First-principles data

We ran a learned potential, Reuss's bound at 300 K, on a structure that the potential relaxed and DFT didn't on B19 WIr [Pmma, no. 51] and found that its Reuss bulk modulus at 300 K by a learned potential is 346.1 GPa.
When YNiZn4 [Cccm] is calculated with a learned potential, Reuss's bound at 300 K, on a structure that the potential relaxed and DFT didn't, the Reuss bulk modulus at 300 K by a learned potential is 89.9 GPa.